Simulation summary

r2SCAN meta-GGA predicts that YScTi₂V₂Ir₄ (No. 21) has a theoretical density of 10.07 g/cm3, an average nearest-neighbour interatomic distance of 2.621 angstrom, a lattice constant a of 5.920 angstrom, a lattice constant b of 10.34 angstrom, a c-axis length of 5.931 angstrom and a mean Y–neighbor distance (16 nearest neighbors) of 3.278 angstrom.
r2SCAN meta-GGA gives LuLi4Ag (P6/mmm) a theoretical density of 4.462 g/cm3, an average nearest-neighbour interatomic distance of 2.592 angstrom, a lattice constant a of 4.843 angstrom, a c-axis length of 5.689 angstrom, a mean Ag–neighbor distance (12 nearest neighbors) of 3.021 angstrom and a mean Li–neighbor distance (12 nearest neighbors) of 3.055 angstrom.
HSE06 hybrid DFT gives CuAg₃Zn₂Si₂S₈ (No. 1) a theoretical density of 4.238 g/cm3, an average nearest-neighbour interatomic distance of 2.241 angstrom, a lattice constant a of 6.382 angstrom, a lattice constant b of 6.895 angstrom, a c-axis length of 7.397 angstrom and a mean Cu–neighbor distance (4 nearest neighbors) of 2.374 angstrom.
r2SCAN meta-GGA predicts that Mg₆ZnInGa (No. 190) has a theoretical density of 3.573 g/cm3, an average nearest-neighbour interatomic distance of 2.865 angstrom, a lattice constant a of 7.976 angstrom, a c-axis length of 6.675 angstrom, a mean Ga–neighbor distance (11 nearest neighbors) of 3.038 angstrom and a mean In–neighbor distance (11 nearest neighbors) of 3.062 angstrom.
HSE06 hybrid DFT predicts that BeMg₂TeSeS (No. 8) has a theoretical density of 3.434 g/cm3, an average nearest-neighbour interatomic distance of 2.389 angstrom, a lattice constant a of 21.23 angstrom, a lattice constant b of 4.065 angstrom, a c-axis length of 7.015 angstrom and a conventional unit cell angle β of 108.8 degrees.
r2SCAN meta-GGA gives Ni₈Zn₅HgGe₂ (No. 65) a theoretical density of 9.671 g/cm3, an average nearest-neighbour interatomic distance of 2.478 angstrom, a lattice constant a of 6.447 angstrom, a lattice constant b of 10.89 angstrom, a c-axis length of 5.588 angstrom and a mean Zn–neighbor distance (12 nearest neighbors) of 2.597 angstrom.
r2SCAN meta-GGA gives Mn₂VB₄ (No. 1) a theoretical density of 5.826 g/cm3, an average nearest-neighbour interatomic distance of 1.938 angstrom, a lattice constant a of 4.238 angstrom, a lattice constant b of 4.239 angstrom, a c-axis length of 6.810 angstrom and a mean Mn–neighbor distance (7 nearest neighbors) of 2.222 angstrom.
HSE06 hybrid DFT gives Ba2RaAl3Si3H3 (R3) a theoretical density of 4.327 g/cm3, an average nearest-neighbour interatomic distance of 2.144 angstrom, a lattice constant a of 7.485 angstrom, a c-axis length of 15.87 angstrom, a mean Ra–neighbor distance (3 nearest neighbors) of 2.645 angstrom and a mean Ba–neighbor distance (3 nearest neighbors) of 2.570 angstrom.
HSE06 hybrid DFT gives Zr₄Fe₂Pt₂SbAs₃ (No. 5) a theoretical density of 9.199 g/cm3, an average nearest-neighbour interatomic distance of 2.541 angstrom, a lattice constant a of 13.34 angstrom, a lattice constant b of 6.051 angstrom, a c-axis length of 6.070 angstrom and a conventional unit cell angle β of 116.7 degrees.
HSE06 hybrid DFT predicts that Fr₃KCl₄ (No. 65) has a theoretical density of 4.120 g/cm3, an average nearest-neighbour interatomic distance of 3.423 angstrom, a lattice constant a of 9.919 angstrom, a lattice constant b of 13.99 angstrom, a c-axis length of 4.938 angstrom and a mean Cl–neighbor distance (6 nearest neighbors) of 3.501 angstrom.
r2SCAN meta-GGA gives PdAu₃Cu₄Sn₄ (No. 107) a theoretical density of 11.10 g/cm3, an average nearest-neighbour interatomic distance of 2.707 angstrom, a lattice constant a of 5.720 angstrom, a c-axis length of 13.04 angstrom, a mean Pd–neighbor distance (9 nearest neighbors) of 2.758 angstrom and a mean Au–neighbor distance (9 nearest neighbors) of 2.782 angstrom.
r2SCAN meta-GGA gives Hg₆Te₅Se (No. 6) a theoretical density of 7.681 g/cm3, an average nearest-neighbour interatomic distance of 2.789 angstrom, a lattice constant a of 7.964 angstrom, a lattice constant b of 4.608 angstrom, a c-axis length of 11.62 angstrom and a conventional unit cell angle β of 103.3 degrees.